DFT results

| Compound | Space group | Case | Functional | Remark | Result |
|---|---|---|---|---|---|
| Mg<sub>2</sub>PdAl | P4/mmm, tetragonal | [100] axis strained uniaxially by -1.2% | MACE-MPA-0 (machine-learned potential) | - | strain energy per atom 0.342 meV/atom; uniaxial tensile stress (negative in compression) -0.512 GPa |
| V<sub>2</sub>NiRu<sub>7</sub>Si<sub>6</sub> | Fmm2, orthorhombic | -2.25% (001) biaxial strain | MACE-MPA-0 (machine-learned potential) | - | strain energy per atom 14.47 meV/atom; mean biaxial stress (tension positive) -8.097 GPa |
| Cu2GaAlO4 | P-3m1 | -0.8% biaxial strain in the (0001) plane | optB88-vdW | - | strain energy per atom 1.556 meV/atom; mean biaxial stress (tension positive) -2.567 GPa |
| In6P4AsSb | P3m1 | -3% biaxial strain in the (0001) plane, other dimensions held | PET-MAD-S 1.6 (machine-learned potential) | - | strain energy per atom 23.08 meV/atom; mean biaxial stress (tension positive) -4.769 GPa |
| Ti<sub>5</sub>Ni<sub>3</sub> | P4/mmm, tetragonal | +2.4% (001) biaxial strain | MEAM (force field) | - | strain energy per atom 6.784 meV/atom; mean biaxial stress (tension positive) 3.150 GPa |
| GaAlBi<sub>2</sub> | Pmm2, orthorhombic | +3% (001) biaxial strain | r²SCAN | doubtful | strain energy per atom 11.44 meV/atom |
| CuHg<sub>2</sub>InS<sub>4</sub> | Cm, monoclinic | -1.2% (100) biaxial strain | r²SCAN | - | strain energy per atom 2.261 meV/atom; mean biaxial stress (tension positive) -1.201 GPa |
| BaSrCuP<sub>2</sub> | Cmc2<sub>1</sub>, orthorhombic | (001) plane strained biaxially by +2%, remaining dimensions unchanged | PET-OMAD-S (machine-learned potential) | - | strain energy per atom 6.838 meV/atom; mean biaxial stress (tension positive) 1.971 GPa |
| SrMgSi | Pnma, orthorhombic | [100] axis strained uniaxially by +2% | PET-MAD-S 1.6 (machine-learned potential) | - | strain energy per atom 2.862 meV/atom; uniaxial tensile stress (negative in compression) 1.783 GPa |
| ScNi<sub>4</sub>Zn | F-43m, cubic | (001) plane strained biaxially by +1.5%, remaining dimensions unchanged | MACE-MPA-0 (machine-learned potential) | - | strain energy per atom 5.416 meV/atom; mean biaxial stress (tension positive) 4.314 GPa |
| RhSn<sub>2</sub> | Cmce, orthorhombic | [100] axis strained uniaxially by +2% | PET-MAD-S 1.6 (machine-learned potential) | - | strain energy per atom 2.913 meV/atom; uniaxial tensile stress (negative in compression) 2.213 GPa |
| Al<sub>5</sub>B<sub>2</sub>P<sub>2</sub>As<sub>5</sub> | R3m, rhombohedral | (0001) plane strained biaxially by +3%, remaining dimensions unchanged | PBEsol | - | strain energy per atom 19.69 meV/atom; mean biaxial stress (tension positive) 5.114 GPa |
| Cd<sub>3</sub>Hg<sub>2</sub>Se<sub>2</sub>Te<sub>3</sub> | Cm, monoclinic | -0.8% (001) biaxial strain | MACE-MPA-0 (machine-learned potential) | - | strain energy per atom 0.967 meV/atom; mean biaxial stress (tension positive) -0.566 GPa |
| CoSb2-type iridium pernitride | - | (100) plane strained biaxially by -2.25%, remaining dimensions unchanged | PET-MAD-S 1.6 (machine-learned potential) | - | strain energy per atom 25.42 meV/atom; mean biaxial stress (tension positive) -20.71 GPa |
| CdO | Fm-3m | -1.5% uniaxial strain along [001] | MACE-MPA-0 (machine-learned potential) | - | strain energy per atom 1.158 meV/atom; uniaxial tensile stress (negative in compression) -1.866 GPa |
| C<sub>4</sub>H<sub>9</sub>NO<sub>2</sub>Se | P-1, triclinic | [010] axis strained uniaxially by -1% | rVV10 | - | strain energy per atom 0.127 meV/atom; uniaxial tensile stress (negative in compression) -0.578 GPa |
| RuAl<sub>2</sub> | I4/mmm, tetragonal | (100) plane strained biaxially by +1.5%, remaining dimensions unchanged | PET-OMat-S (machine-learned potential) | - | strain energy per atom 7.158 meV/atom; mean biaxial stress (tension positive) 5.276 GPa |
| Sc<sub>2</sub>Fe<sub>2</sub>CoAl | C2/m, monoclinic | +1% (100) biaxial strain | SevenNet-l3i5 (machine-learned potential) | - | strain energy per atom 1.364 meV/atom; mean biaxial stress (tension positive) 1.484 GPa |
| bismuth iridate pyrochlore | - | +0.75% (111) biaxial strain | PET-OMAD-S (machine-learned potential) | - | strain energy per atom 1.429 meV/atom; mean biaxial stress (tension positive) 2.444 GPa |
| Ag<sub>3</sub>HfF<sub>7</sub> | Cm, monoclinic | [100] axis strained uniaxially by +2.4% | PBEsol | - | strain energy per atom 1.007 meV/atom; uniaxial tensile stress (negative in compression) 0.750 GPa |
| CoNi<sub>4</sub>Al<sub>5</sub> | P3m1, trigonal | (0001) plane strained biaxially by -3.6%, remaining dimensions unchanged | MACE-MPA-0 (machine-learned potential) | - | strain energy per atom 34.77 meV/atom; mean biaxial stress (tension positive) -13.24 GPa |
| HfRuRhIn | P-43m, cubic | (111) plane strained biaxially by +3%, remaining dimensions unchanged | PET-OMAD-S (machine-learned potential) | - | strain energy per atom 36.51 meV/atom; mean biaxial stress (tension positive) 11.16 GPa |
| wurtzite-stannite copper cadmium germanium sulfide | Pmn2<sub>1</sub>, orthorhombic | +0.5% (010) biaxial strain | PET-MAD-S 1.6 (machine-learned potential) | - | strain energy per atom 0.369 meV/atom; mean biaxial stress (tension positive) 0.582 GPa |
| Ti<sub>4</sub>Mn<sub>3</sub>Fe | I4/mmm, tetragonal | [001] axis strained uniaxially by +0.8% | SevenNet-0 (machine-learned potential) | - | strain energy per atom 0.785 meV/atom; uniaxial tensile stress (negative in compression) 2.403 GPa |